We ran OFR2 on intermetallic Sr2Ir3Rh in R-3m and found that its average DOS within approximately ±0.4 eV of the Fermi level is 1.013 states/eV per atom.

When Cu on the Ni site (Cu(Ni)) in ordered Hf0.5Ti0.5Ni2 in F-43m (1-in-16 replacement) is calculated with HSE06 hybrid DFT, the average DOS within approximately ±0.4 eV of the Fermi level is 0.512 states/eV per atom.

We ran r2SCAN meta-GGA on Au on the Ni site (Au(Ni)) (next to 2 Si and 6 V) in V2CoNi2Si4 (vanadium cobalt nickel silicide) in P3m1 (1-in-8 replacement) (remark: doubtful) and found that its average DOS within approximately ±0.4 eV of the Fermi level is 0.502 states/eV per atom, its electron spin polarization in an energy window around E_F is 2.18 %, its cell spin magnetic moment is 0.397 μ_B and its maximum local spin moment is 1.884 μ_B.

When Hg on the Ga site (Hg(Ga)) in D019 Fe3Ga in P63/mmc (1-in-6 replacement) is calculated with DFT (PBEsol), the average DOS within approximately ±0.4 eV of the Fermi level is 0.863 states/eV per atom, the electron spin polarization in an energy window around E_F is -7.08 %, the cell spin magnetic moment is 39.04 μ_B and the maximum local spin moment is 2.244 μ_B.

When neutral antisite Ni on the Pt sublattice (Ni(Pt)) in PtPdNi2Si2 (platinum palladium nickel silicide) in P4mm (cell size N_atoms = 24) is calculated with DFT (PBEsol), the average DOS within approximately ±0.4 eV of the Fermi level is 0.213 states/eV per atom.

When a neutral Ir vacancy defect (Vac(Ir)) in intermetallic ZrIrIn5 in P4/mmm (cell size N_atoms = 28) is calculated with rev-vdW-DF2, the average DOS within approximately ±0.4 eV of the Fermi level is 0.468 states/eV per atom.

We ran MS1 on a neutral Re-on-W antisite in W2MoReS8 in Imm2 (24-atom cell) (remark: doubtful: the cells may differ in a second way, such as a distortion that only some of them made, so their differences needn't come from the stated change) and found that its average DOS within approximately ±0.4 eV of the Fermi level is 0.368 states/eV per atom.

When N on the C site (N(C)) in MgLa2MnC (magnesium lanthanum manganese carbide) in P4/mmm (1-in-6 replacement) is calculated with HSE06 hybrid DFT, the average DOS within approximately ±0.4 eV of the Fermi level is 0.560 states/eV per atom, the electron spin polarization in an energy window around E_F is 11.78 %, the cell spin magnetic moment is 17.02 μ_B and the maximum local spin moment is 3.568 μ_B.

When Cu on the Ni site (Cu(Ni)) in intermetallic Sc2RuNi in P4/mmm (1-in-8 replacement) is calculated with DFT (PBEsol), the average DOS within approximately ±0.4 eV of the Fermi level is 0.464 states/eV per atom.

We ran r2SCAN meta-GGA on a neutral B interstitial in Fe8Zn in I4/mmm (27-atom cell) and found that its average DOS within approximately ±0.4 eV of the Fermi level is 0.571 states/eV per atom, its electron spin polarization in an energy window around E_F is -42.35 % and its maximum local spin moment is 2.841 μ_B.

We ran r2SCAN meta-GGA on SrPdPO5 in C2/c (remark: doubtful: a missing or small moment may come from starting with too little spin, or none) and found that its average DOS within approximately ±0.4 eV of the Fermi level is 0.449 states/eV per atom.

We ran r2SCAN meta-GGA on Mn3FeBC3 in Pm and found that its average DOS within approximately ±0.4 eV of the Fermi level is 0.443 states/eV per atom, its electron spin polarization in an energy window around E_F is -22.96 %, its G_Hill is 105.2 GPa, its Young's modulus E in the Hill approximation is 264.6 GPa, its maximum local spin moment is 2.632 μ_B and its Poisson's ratio ν_H in the Hill approximation is 0.257.

When Pb on the Al site (Pb(Al)) in intermetallic LaPt3Al2 in P6/mmm (1-in-12 replacement) is calculated with DFT (PBEsol), the average DOS within approximately ±0.4 eV of the Fermi level is 0.391 states/eV per atom.

We ran BEEF-vdW on Ge on the In site (Ge(In)) (8-fold site) in intermetallic IrIn3 in P42/mnm (1-in-24 replacement) and found that its average DOS within approximately ±0.4 eV of the Fermi level is 0.351 states/eV per atom.

When Cr on the Mn site (Cr(Mn)) in MnCo3Se4 (manganese cobalt selenide) in P-43m (1-in-4 replacement) is calculated with optPBE-vdW, the average DOS within approximately ±0.4 eV of the Fermi level is 0.960 states/eV per atom, the electron spin polarization in an energy window around E_F is -2.43 %, the cell spin magnetic moment is 6.366 μ_B and the maximum local spin moment is 1.622 μ_B.

We ran optB88-vdW on a neutral C vacancy defect (Vac(C)) in Ni6In2C (nickel indium carbide) in Fm-3m (cell size N_atoms = 36) and found that its average DOS within approximately ±0.4 eV of the Fermi level is 0.503 states/eV per atom.

When Ta3AlC2 MAX phase is calculated with HSE06 hybrid DFT, the average DOS within approximately ±0.4 eV of the Fermi level is 0.125 states/eV per atom.

We ran HSE06 hybrid DFT on Hf3Zr3NbN8 in R-3m and found that its average DOS within approximately ±0.4 eV of the Fermi level is 0.256 states/eV per atom.

We ran r2SCAN meta-GGA on V3S4 (vanadium sulfide) in C2/m (remark: doubtful: the run may have ended in a false, metastable or unconverged electronic or spin state) and found that its average DOS within approximately ±0.4 eV of the Fermi level is 0.383 states/eV per atom, its electron spin polarization in an energy window around E_F is 32.86 % and its maximum local spin moment is 1.951 μ_B.

We ran BEEF-vdW on ordered SnSi1.5Ge1.5C in I-4m2 and found that its average DOS within approximately ±0.4 eV of the Fermi level is 0.117 states/eV per atom.

We ran r2SCAN+SOC on V substituting for W (next to 4 Ti and 10 W) in Ti2W7 in P-3m1 (1 in 28) and found that its average DOS within approximately ±0.4 eV of the Fermi level is 0.727 states/eV per atom.

We ran DFT (PBEsol) on intermetallic Y2Co2Sn in P2/m and found that its average DOS within approximately ±0.4 eV of the Fermi level is 0.888 states/eV per atom, its electron spin polarization in an energy window around E_F is -20.45 % and its maximum local spin moment is 0.797 μ_B.

We ran rMS-RPBEl on NbW3Se5Te3 in P1 and found that its average DOS within approximately ±0.4 eV of the Fermi level is 0.437 states/eV per atom.

When Rh2AsBi in P21/c is calculated with DFT (PBEsol), the average DOS within approximately ±0.4 eV of the Fermi level is 0.544 states/eV per atom, the G_Hill is 40.06 GPa, the Young's modulus E in the Hill approximation is 108.9 GPa, the Poisson's ratio ν_H in the Hill approximation is 0.359, the polycrystalline P-wave velocity is 4.027 km s⁻¹ and the aggregate shear-wave velocity V_S is 1.887 km s⁻¹.